Calculations on the reaction Mo(HBr)(NH)Br2* → Mo(NH)Br2* + HBr* on Mo/N-terminated β-Mo2N(001) with rev-vdW-DF2 (remark: the saddle has no imaginary mode on a rigid slab) yield a Mo-Br distance in the transition state (breaking bond) of 3.47 Å, a net Bader charge on the adsorbate in the transition state of -0.87 e and a zero-point correction to the forward barrier of -0.06 eV.
Calculations on the dissociation of adsorbed MoOBr3 into adsorbed MoOBr2 and Br on Mo(111) with rev-vdW-DF2 yield a Mo-Br distance in the transition state (breaking bond) of 3.11 Å, a magnitude of the transition state's imaginary frequency (rigid slab) of 47 cm-1, a net Bader charge on the adsorbate in the transition state of -1.84 e and a zero-point correction to the forward barrier of 0.00 eV.
Calculations on the elementary step MoO2Br2(ads) + H(ads) → MoO2Br(ads) + HBr(ads) on tetragonal MoSi2(112) with Si termination with rev-vdW-DF2 yield a Mo-Br distance in the transition state (breaking bond) of 3.70 Å, a Br-H distance in the transition state (forming bond) of 1.75 Å, a magnitude of the transition state's imaginary frequency (rigid slab) of 709 cm-1, a net Bader charge on the adsorbate in the transition state of -2.02 e and a zero-point correction to the forward barrier of -0.11 eV.